{"compound": "In3Zn", "space_group": "Pm-3m, no. 221", "method": "DFT-HSE06", "calculated energy band gap [eV]": 0.00}
{"compound": "BN", "space_group": "Fmm2, no. 42", "system": "biaxial ε_∥ = -2%, (010) plane", "method": "DFT-HSE06", "calculated energy band gap [eV]": 4.75, "measured": "unstrained BN (phase not stated): band gap 6.4 eV (300 K, indirect)"}
{"compound": "HgZnS2", "space_group": "Cm", "method": "BEEF-vdW", "average electron effective mass [m_e]": 0.08}
{"compound": "α′-Ag3In", "space_group": "Pm-3m, no. 221", "system": "+1% strain applied along the [111] axis", "method": "LAK", "remark": "doubtful: the k-mesh, or the interpolation on it, may be too coarse", "energy difference ΔE with respect to the unstrained lattice [meV atom⁻¹]": 0.036, "axial stress under uniaxial loading (tensile positive) [GPa]": 0.284}
{"compound": "ST12 Ge", "method": "DFT-HSE06", "remark": "doubtful: it includes the strain energy of another functional's geometry", "E − E(diamond structure) [meV atom⁻¹]": 170.4}
{"compound": "Ba2ClP", "space_group": "R-3m, no. 166", "method": "WC", "calculated minimum direct band gap [eV]": 1.038}
{"compound": "ordered Ba0.5Sr0.5As", "space_group": "P-6m2, no. 187", "method": "DFT-r2SCAN", "remark": "without LO-TO splitting", "ω_max(Γ) [cm-1]": 204}
{"compound": "HfMg2Rh4Zr", "space_group": "P4/mmm, no. 123", "method": "HSEsol+SOC", "calculated energy band gap [eV]": 0.00}
{"compound": "CaSnSi2O7", "space_group": "C2", "method": "DFT-PBEsol", "arithmetic mean of the Voigt and Reuss shear moduli [GPa]": 61.70, "E_VRH [GPa]": 161.5, "Poisson's ratio (Hill)": 0.309, "polycrystalline longitudinal elastic wave velocity v_l [km s⁻¹]": 7.384, "shear sound speed (polycrystalline) [km s⁻¹]": 3.882}
{"compound": "BiGeSe3", "space_group": "P-31m, no. 162", "method": "HSE06+D3(BJ)", "compression modulus [GPa]": 33}
{"compound": "BaFeRhP2", "space_group": "I-4m2", "method": "DFT-PBEsol", "min. optical phonon freq. at Γ (imag. as negative) [cm-1]": 90.00}
{"compound": "CuGa3Sb2Se2", "space_group": "P-4m2, no. 115", "method": "DFT-r2SCAN", "enthalpy of formation [eV atom⁻¹]": -0.35}